DFT results

When orthorhombic TaRuCoAl [Pmmm, No. 47] is calculated with SOGGA, the lowest Γ-point phonon frequency excluding acoustic modes (imaginary reported as negative) is 148.6 cm^-1. We ran HSE06 on tetragonal Hf₂MnIr₂NiAl₂ [P4̄m2, No. 115] and found that its lowest Γ-point phonon frequency excluding acoustic modes (imaginary reported as negative) is 102.1 cm^-1. When trigonal Y₂STeH₂ [P3̄m1, No. 164] is calculated with SevenNet-l3i5 (machine-learned potential), the lowest Γ-point phonon frequency excluding acoustic modes (imaginary reported as negative) is 97.08 cm^-1. We ran SevenNet-l3i5 (machine-learned potential) on WPt4 [I4/m] and found that its lowest Γ-point phonon frequency excluding acoustic modes (imaginary reported as negative) is 87.51 cm^-1. When NiZnAs [F-43m] is calculated with PET-OMat-S (machine-learned potential), the lowest Γ-point phonon frequency excluding acoustic modes (imaginary reported as negative) is 156.0 cm^-1. When orthorhombic MoZr₂N [Immm, No. 71] is calculated with MACE-MPA-0 (machine-learned potential), the lowest Γ-point phonon frequency excluding acoustic modes (imaginary reported as negative) is 107.3 cm^-1. When monoclinic YSc₂Ga₃N₆ [Cm, No. 8] is calculated with PET-MAD-S 1.6 (machine-learned potential), the lowest Γ-point phonon frequency excluding acoustic modes (imaginary reported as negative) is -192.9 cm^-1. When trigonal Ti₃Se₂Te₄ [P3̄m1, No. 164] is calculated with HSE06+D3(BJ), the lowest Γ-point phonon frequency excluding acoustic modes (imaginary reported as negative) is 33.79 cm^-1. We ran r²SCAN+rVV10 on monoclinic C₁₂H₂₀CoN₂O₁₂ [C2/m, No. 12] and found that its lowest Γ-point phonon frequency excluding acoustic modes (imaginary reported as negative) is -295.5 cm^-1. When cubic MoCo₂Al [Fm3̄m, No. 225] is calculated with EAM (force field), the lowest Γ-point phonon frequency excluding acoustic modes (imaginary reported as negative) is 172.8 cm^-1. We ran PET-OMAD-S (machine-learned potential) on tetragonal Zr₂MoGa₂ [P4/mbm, No. 127] and found that its lowest Γ-point phonon frequency excluding acoustic modes (imaginary reported as negative) is 45.93 cm^-1. When LaAu2ZnGe [P4/nmm] is calculated with MACE-MPA-0 (machine-learned potential), the lowest Γ-point phonon frequency excluding acoustic modes (imaginary reported as negative) is 31.77 cm^-1. When cubic Yb₃PbC [Pm3̄m, No. 221] is calculated with SevenNet-0 (machine-learned potential), the lowest Γ-point phonon frequency excluding acoustic modes (imaginary reported as negative) is 28.62 cm^-1. We ran PET-OMat-S (machine-learned potential) on KAlSTe [I212121] and found that its lowest Γ-point phonon frequency excluding acoustic modes (imaginary reported as negative) is 50.83 cm^-1. When tetragonal Pd₃Al [I4/mmm, No. 139] is calculated with EAM (force field) (remark: doubtful: it relaxed to a cell whose proportions differ from the given one's by over 8%), the lowest Γ-point phonon frequency excluding acoustic modes (imaginary reported as negative) is 128.8 cm^-1. When rhombohedral C₄Cl₃CoO₄Pb [R3, No. 146] is calculated with LDA+U, the lowest Γ-point phonon frequency excluding acoustic modes (imaginary reported as negative) is 52.17 cm^-1.